With BLYP, we obtain for Ga$_2$Hf$_2$O$_7$ in C2/m, No. 12 a computed smallest direct gap of 3.033 eV.

With BLYP, we obtain for AlAs$_3$Ga$_3$P in P3m1, No. 156 (+2% (10-10) biaxial strain) a computed smallest direct gap of 0.616 eV.

With LDA, we obtain for C$_{14}$H$_{14}$N$_4$O$_4$ in P-1, No. 2 (at a pressure of 2 GPa) a computed smallest direct gap of 1.454 eV.

With HSE06, we obtain for Ag3AsS4 in Pmn21 (at 2 GPa) a computed smallest direct gap of 1.775 eV.

Calculations on Cu$_7$O$_4$Tl in C2/m, No. 12 with r2SCAN yield a computed smallest direct gap of 0.817 eV.

Calculations on GeSe$_2$ in P4$_1$2$_1$2, No. 92 ([100]–[001] shear strain: +3%) with r2SCAN yield a computed smallest direct gap of 1.807 eV. In experiments on unstrained GeSe2 (P21/c), the band gap is 2.5 eV (crystalline).

With PBE0, we obtain for GeLi$_2$SnTe$_4$ in Cm, No. 8 a computed smallest direct gap of 1.859 eV.

Calculations on CsKZnPb in Ama2 (on the lattice of CsKCdPb) with B1WC yield a computed smallest direct gap of 1.025 eV.

With HSE06, we obtain for C$_4$CaO$_4$ in I4$_1$/amd, No. 141 (ε_[100] = -1.6%, uniaxial) a computed smallest direct gap of 5.542 eV, a total energy per atom referenced to zero strain of 1.470 meV per atom and a σ (uniaxial, tension positive) of -1.954 GPa.

With vdW-DF-cx, we obtain for Cl$_2$HNa in Pnnm, No. 58 (ε_[010] = +4.5%, uniaxial) a computed smallest direct gap of 5.931 eV.

With CAM-B3LYP, we obtain for Hg3Be5S7Se in P3m1 (+2.4% biaxial strain in the (10-10) plane, other dimensions held) a computed smallest direct gap of 3.890 eV.

With B3LYP, we obtain for Br$_3$C$_2$N in P2$_1$/c, No. 14 (at a pressure of 1.5 GPa) a computed smallest direct gap of 4.778 eV.

Calculations on RbSe$_2$Yb in P6$_3$/mmc, No. 194 with HSE06 (remark: 4f levels left out) yield a computed smallest direct gap of 3.624 eV and a hole conductivity effective mass (directional harmonic mean) of 0.498 m0.

With DSH, we obtain for GaInCr2O8 in P-3m1 a computed smallest direct gap of 2.625 eV.

With r2SCAN, we obtain for PbTe$_4$Zn$_3$ in I-42m, No. 121 a computed smallest direct gap of 1.628 eV.

With HSE06, we obtain for Cd$_2$Hg$_2$MgTe$_5$ in R3m, No. 160 a computed smallest direct gap of 0.856 eV.

Calculations on SSe$_5$Sn$_2$Ti in P3m1, No. 156 with CAM-B3LYP yield a computed smallest direct gap of 3.806 eV.

Calculations on Bi$_2$NaO$_{12}$Ti$_4$Tl in Amm2, No. 38 with LAK yield a computed smallest direct gap of 2.659 eV.

With revPBE0, we obtain for C$_5$H$_4$N$_2$O$_3$Se$_2$ in P-1, No. 2 (at a pressure of 1.5 GPa) a computed smallest direct gap of 3.912 eV.

With r2SCAN, we obtain for α-B a computed smallest direct gap of 2.032 eV. Measurements on B (amorphous) find a smallest direct gap of 1.38 eV (film, from spectral dependence of imaginary permittivity, optical constants).

With HSE12, we obtain for CsTlIn₂ICl₃ in #6 a computed smallest direct gap of 3.211 eV.

Calculations on C$_7$H$_9$N in Fdd2, No. 43 (at a pressure of 1 GPa) with SCC-DFTB+LJ (tight binding) yield a computed smallest direct gap of 4.330 eV.

Calculations on Ba$_2$H$_2$Se in I4/mmm, No. 139 (ε_[100] = -0.8%, uniaxial) with HSE06 yield a computed smallest direct gap of 2.964 eV, a total energy per atom referenced to zero strain of 0.400 meV per atom and a σ (uniaxial, tension positive) of -0.589 GPa.

Calculations on Al$_4$GaN$_5$ in I-4m2, No. 119 with PBEsol yield a computed smallest direct gap of 3.271 eV.